Compound	Symmetry	Case	Theory	Remark	Result
CCCCC* → CCCC* + C* on Si-terminated Mo3Si(110)	-	-	RPBE//rev-vdW-DF2	not checked against measurements	reaction energy relative to isolated adsorbed species, without coadsorbate interactions 0.96 eV
nitrided SiO2 on the (0001) and (000-1) faces of 4H-SiC	-	O vacancy (charge 0; 3.0 Å into the amorphous SiO2 from the interface at the Si face (0001) of 4H-SiC; nearest its centre are Si at 1.4 Å, Si at 1.5 Å and O at 1.9 Å) in a stack	PBEsol on HSE06 geometries	atoms' shifts narrowly missed their lab check; one small model of the interface	defect-induced initial-state ΔE_B(Si 2p) for one atom at a distance of 1.4 Å from the defect center -0.48 eV; defect-induced initial-state ΔE_B(Si 2p) for one atom at a distance of 1.5 Å from the defect center -0.53 eV; defect-induced initial-state ΔE_B(O 1s) for one atom at a distance of 1.9 Å from the defect center 0.10 eV; defect-induced initial-state ΔE_B(O 1s) for one atom at a distance of 2.2 Å from the defect center 0.02 eV; defect-induced initial-state ΔE_B(O 1s) for one atom at a distance of 2.5 Å from the defect center 0.24 eV; defect-induced initial-state ΔE_B(O 1s) for one atom at a distance of 2.6 Å from the defect center -0.12 eV
CH3I/γ-TiAl(110) (Al-terminated)	-	-	rev-vdW-DF2	-	shortest I–Al bond length between adsorbate and surface 3.08 Å; C-H bond length of the adsorbed species 1.09 Å; C-I bond length of the adsorbed species 2.16 Å
a-In-Zn-O (cation ratio In:Zn = 1:1)	-	O atom (neighbours Zn at 1.97 Å (which has 3 O), Zn at 1.99 Å (4 O), Zn at 2.00 Å (4 O), In at 2.34 Å (5 O); 2.97 Å from the defect) at an O vacancy (charge +1; the missing O was bonded to 1 In and 2 Zn; nearest metals Zn at 1.7 Å, Zn at 1.9 Å, In at 2.1 Å, Zn at 3.4 Å and Zn at 3.5 Å)	DFT (r2SCAN)	a learned potential made the glass; this form is never the stable one in HSE06	s-orbital spin population in the atom's PAW sphere 0.002 electrons; p spin population ρ_p inside the atom's PAW sphere 0.043 electrons
otherwise clean Si(001)-2×1 in which one Sn atom sits in the nearest like top site that has no bond to the site	-	reaction Cl* + H* → HCl(g) (recombinative desorption) at neighbouring atoms of two dimers in one row (Si-Cl and Si-H), surface supercell of 2.36 nm²	r2SCAN+rVV10	a state with two lone dangling bonds may have a lower, spin-polarized form	change in the reaction energy on including ZPE, with the products fully separated -0.08 eV
amorphous In-Ga-Zn-O (In:Ga:Zn = 4:2:3)	-	O atom (bonded to 1 In and 3 Zn; 2.79 Å from the defect) at interstitial H (charge -1; as H on metal; nearest metals In at 1.7 Å, In at 2.4 Å, In at 3.1 Å, Zn at 3.3 Å and Zn at 3.6 Å)	DFT (r2SCAN)	not checked against measurements; a learned potential made the glass; usually not the lowest form at this charge; without the cell's charged background, about 0.2 eV higher per unit of positive charge; with the core hole its sign may differ	initial-state O 1s binding energy relative to the average for oxygen in the defect-free film -0.32 eV; defect-induced initial-state shift in the O 1s binding energy of the same atom -0.46 eV
OH-terminated α-cristobalite SiO2(101), 4.9 single SiOH/nm²	-	reaction O-SiH(NMe2)2* → O-SiH2(NMe2)* + MeN=CH2 (β-hydride elimination; following O-H* + SiH(NMe2)3 → O-SiH(NMe2)2* + HNMe2; the grafted Si is bonded to one O of the surface), surface supercell of 1.63 nm²	r2SCAN+rVV10	-	Bader charge of the reacting Si atom at the transition state 3.05 e; Bader charge of the reacting N atom at the transition state -1.23 e; Bader charge of the reacting C atom at the transition state 0.48 e; Bader charge of the reacting H atom at the transition state -0.44 e
amorphous InGaZnO4	-	O atom (of a hydroxyl; neighbours In at 2.23 Å (which has 5 O), In at 2.28 Å (6 O), In at 2.52 Å (6 O); H at 0.974 Å; 0.97 Å from the defect) at interstitial H (charge +1; as a hydroxyl; nearest metals In at 2.4 Å, In at 2.6 Å, Ga at 2.9 Å, In at 3.0 Å and Ga at 3.1 Å), 1 eV broadening, energy scale calibrated to ZnO's measured peak	r2SCAN with half a core hole	such values missed their lab check; a learned potential made the glass	O K-edge absorption threshold (taken at a cross-section of 0.25 Mb) 533.62 eV; E_centroid (O K-edge XAS, 528–548 eV) 539.71 eV; position of the 1st of 2 absorption peaks at the O K edge 536.5 eV; O K-edge photoabsorption peak location (no. 2 of 2) 540.4 eV
WCl5 adsorption complex on OH-covered amorphous HfO2, with 6.7 OH groups/nm²	-	molecular adsorption, coverage 0.84 nm⁻²	ωB97M-V//r2SCAN+rVV10	not checked against measurements; one small patch, and a learned potential made the glass; a bond of the surface opens	ΔE_ads (negative means binding) -3.11 eV
interstitial hydrogen in amorphous indium gallium zinc oxide (In:Ga:Zn = 10:1:1)	-	site average	DD-PBE0	a learned potential made the glass; leaves out levels buried in the valence band, so may be too shallow	E_KS − E_CBM for the occupied H level, q = -1 -2.27 eV
atomic Cl adsorbed on Mo(111)	-	-	detailed balance with unit sticking on optB88-vdW//rev-vdW-DF2	the same calculation in rev-vdW-DF2 missed its lab check on binding energies	log10(k_des/s⁻¹) at 200 °C -32.3; log10(k_des/s⁻¹) at 300 °C -24.3; log10(k_des/s⁻¹) at 400 °C -18.6
gas-phase dissociative electron attachment e⁻ + Mo(NtBu)H2 → MoH2⁻ + NtBu	-	-	r2SCAN-D4//ωB97X-D3(BJ)	not checked against measurements	reaction threshold energy from thermochemistry at 0 K 3.34 eV
bare copper(111)	-	benzoic acid adsorbed, supercell area of 0.88 nm²	optB88-vdW//r2SCAN+rVV10	not checked against measurements	molecular adsorption energy, E(surface + molecule) − E(surface) − E(molecule) -0.82 eV
pristine (100) surface of TiN	-	bis(cyclopentadienyl)ruthenium adsorbed on a full inhibitor layer of butanethiol (bound by BuSH → C4H9S* + ½ H2; 5.6 per nm²), less one molecule per cell,, supercell area of 1.78 nm²	rev-vdW-DF2//r2SCAN+rVV10	not checked against measurements; the reference layer relaxed to a lower form	molecular adsorption energy, E(surface + molecule) − E(surface) − E(molecule) -0.47 eV
gas-phase reaction Zr(MeCp)I3 → Zr(MeCp)I2 + I	-	-	a collision-limit estimate on ωB97M(2)//PBE0-D3(BJ)	not checked against measurements	log10(k∞,max/s⁻¹) at 200 °C -17.7; log10(k∞,max/s⁻¹) at 300 °C -11.6; log10(k∞,max/s⁻¹) at 400 °C -7.3
the gas-phase dissociative electron attachment e⁻ + Ir(EtCp)(CO)2 → Ir(EtCp)(CO)⁻ + CO	-	-	ωB97M-V//ωB97X-D3(BJ)	not checked against measurements	reaction threshold energy from thermochemistry at 0 K 1.29 eV
ZrN	Fm-3m	freestanding (111) thin film (t = 0.4 nm), 3 atomic layers thick, Zr-terminated top and bottom, current in the [1-21] direction at 300 K	DFT (r2SCAN)	not checked against measurements; magnetic here, unlike the bulk, perhaps spuriously	ballistic conductance normalised to width 5.47 G₀/nm; ballistic conductance normalised to cross-sectional area 1.07 ×10¹⁵ S/m²; (G_bal/A)/(G_bal/A)_bulk 0.944; CRTA conductivity divided by the bulk value at identical τ 0.501; ratio of majority-spin to total ballistic conductance 31 %
Ru(0001) with one fcc-bound H atom per top-layer Ru atom	-	O atom (in C4H10AlO; bonded to C and Al, and to Ru of the surface) of reacted AlMe2(OiPr) (split into C4H10AlO (on Ru) and CH4 (with H from the slab, with no bond to the surface)), adsorbate coverage of 0.99 per nm²	r2SCAN ΔSCF on r2SCAN+rVV10 geometries	its lab check passed, but had no case like this; other products may be lower	binding energy E_b of the oxygen 1s level with respect to the Fermi energy after calibration to one experimental line 530.71 eV
gaseous SeCl(SH)⁺	-	doublet, cation of: chloro(sulfanyl)selenium	ωB97X-D3(BJ)	-	distance between Se and Cl 2.080 Å; distance between Se and S 2.124 Å; Cl–Se–S angle 99 °
single gas-phase pair of neutral Rb and Hg atoms	-	lowest state identified, spin-unrestricted SCF	scalar-relativistic r2SCAN	-	number of excess majority-spin electrons at a distance of 1.4 Å 1; number of excess majority-spin electrons at a distance of 1.5 Å 1; number of excess majority-spin electrons at a distance of 1.6 Å 1; number of excess majority-spin electrons at a distance of 1.8 Å 1; number of excess majority-spin electrons at a distance of 2 Å 1; number of excess majority-spin electrons at a distance of 2.2 Å 1
AuAl2	Fm-3m	slip by 1/2[1-10] on the (111) plane, slip between atomic layers separated by 1.74 Å	DFT (r2SCAN)	not checked against measurements	γ_us (normal relaxation only) 1361 mJ/m²; normalised shear displacement at the peak of the γ-line, out-of-plane relaxation only 0.5; τ_max (relaxed only along the normal) 10.44 GPa
gaseous HfCl3(NC4H8)	-	name: trichloro(pyrrolidino)hafnium	binary-encounter-Bethe (BEB) theory on Hartree-Fock orbitals with an ωB97M-V threshold	not checked against measurements; Hartree-Fock's electronic state may differ from DFT's	total ionization cross section at an incident electron energy of 70 eV 23.8 Å²; total ionization cross section at an incident electron energy of 100 eV 23.2 Å²; total ionization cross section at an incident electron energy of 200 eV 18.4 Å²; total ionization cross section at an incident electron energy of 500 eV 10.8 Å²; total ionization cross section at an incident electron energy of 1000 eV 6.53 Å²
thermal ALD of Ir on Ir(211) from Ir(acetylacetonate)(CO)2, followed by N2H4	-	doses: 10 Pa for 2 s then 100 Pa for 10 s, with 5 s purges, acac: acetylacetonate	a mean-field microkinetic model on rev-vdW-DF2 (worse than guessing on published processes)	this model missed its lab check; every site acts as a step edge in the model; the precursor already loosens a ligand as it lands; the model has no sink for the precursor's carbon, so any that stays limits growth; the precursor may go on decomposing, so the real window may end far lower; the film may be impure	ALD window lower temperature limit, 50–400 °C scan 325 °C
monoclinic ZrO2	P21/c	point defect Be(Zr)	DFT (r2SCAN)	this charge state isn't settled	closest beryllium–oxygen distance, charge state +2 1.66 Å; off-center distance of the Be dopant, charge state +2 0.84 Å; closest beryllium–oxygen distance, charge state +1 1.62 Å; off-center distance of the Be dopant, charge state +1 0.97 Å
gaseous SiEt3Cl⁺	-	doublet, cation of: chlorotriethylsilane	ωB97X-D3(BJ)	-	stockholder (Hirshfeld) charge on Si 0.47 e; least positive Hirshfeld charge on one ethyl ligand 0.08 e; most positive Hirshfeld charge on one ethyl ligand 0.38 e; stockholder (Hirshfeld) charge on Cl -0.01 e; Hirshfeld spin on Si 0.16; lowest Hirshfeld spin population on one ethyl ligand 0.06
Mg at the Σ5 [001] symmetric tilt grain boundary with (210) boundary plane in fcc Rh	-	with 1.24 solute atoms per square nanometre	RPBE	the same calculation in r2SCAN missed its lab check	solute segregation energy from its most stable site in bulk Rh to the most favourable segregation site (negative for exothermic segregation) -0.47 eV
clean Al(111) surface after uptake of 14.5 Br atoms/nm²	-	cell area 0.83 nm²	RPBE//r2SCAN+rVV10	a rebuilt layer, which a real surface needn't reach; r2SCAN+rVV10 missed its lab check on level shifts	electron work function 5.74 eV; Δφ vs. the unmodified surface 1.72 eV
dissociation of adsorbed cyclo[C(CH2CH3)(SiH2)CHCHCHCH] into adsorbed EtCp and SiH2 on the Si-terminated IrSi(011) surface (lattice parameters b < a < c)	-	-	harmonic transition-state theory on r2SCAN+rVV10//rev-vdW-DF2	the same calculation in rev-vdW-DF2 missed its lab check on barriers	log₁₀ of the forward rate constant k_f (s⁻¹) at 200 °C 1.9; log₁₀ of the forward rate constant k_f (s⁻¹) at 300 °C 4.0; log₁₀ of the forward rate constant k_f (s⁻¹) at 400 °C 5.4; log10 of the reverse rate constant in s⁻¹ at 300 °C, per site at unit coverages 3.4
vacancy-compensated Lu-doped HfO2 in the antipolar Pbca structure, 6.25% Lu on cation sites, 1.56% V_O on O sites	-	σ = 0, single SQS configuration, Hf30Lu2O63	HSE06 on r2SCAN+rVV10 geometries	not checked against measurements	E − E_Pca2_1 -9.3 meV per formula unit
V_O with H and F added, near the amorphous Al2O3/amorphous InGaZnO4 interface	-	z = 2.0 Å into amorphous Al2O3, with z = 0 at interface 1	DFT (r2SCAN)	one site in one model; this method missed its lab check	oxygen-hydrogen bond length, charge state +2 0.971 Å; O-H stretch harmonic vibrational frequency in the +2 charge state 3665 cm^-1; anharmonic O–H stretching frequency, charge state +2 3481 cm^-1; harmonic O–D stretching frequency, charge state +2 2668 cm^-1; anharmonic O-deuterium stretching vibrational frequency in the +2 charge state 2570 cm^-1
wurtzite Al0.67Sc0.33N with Gd on 8.33% of the cation sites	-	stress-free, one quasi-random Al28Sc16Gd4N48 cell, single domain	DFT (PBEsol)	not checked against measurements	elastic stiffness constant C11 260 GPa; elastic stiffness constant C12 144 GPa; elastic stiffness constant C13 129 GPa; elastic stiffness constant C33 179 GPa; elastic stiffness constant C44 88 GPa
Si	-	In(Si)–C(i) pair, lowest-energy configuration for each charge state	DD-r2SCAN	-	V_rel (q = 0) 19.2 Å^3; biaxial strain coefficient of the defect formation energy ((001) plane, tensile positive), lowest value over all orientations, charge state 0 -227 meV/%; max. slope of formation energy vs. (001) biaxial tensile strain across orientational variants of the defect, charge 0 3 meV/%; minimum ∂E_form/∂ε over orientations, uniaxial tension along [110] with lateral relaxation, charge state 0 -147 meV/%; dE_f/dε for uniaxial stress ∥ [110] (ε > 0 in tension, q = 0, max. over orientations) 66 meV/%